Computed values

AlH₃(N(CH₃)₃) adsorbed on Al/Co-terminated CoAl(110) precovered with 6.6 CO per nm², slab cell with a surface area of 0.91 nm²; rev-vdW-DF2; shortest bond from adsorbate Al to surface Co 2.37 Å; shortest bond from adsorbate Al to surface Al 2.54 Å; shortest bond from adsorbate H to surface Co 1.56 Å; shortest bond from adsorbate H to surface Al 1.95 Å; Al-N bond length within the adsorbate 2.00 Å; C-N bond length within the adsorbate 1.49 Å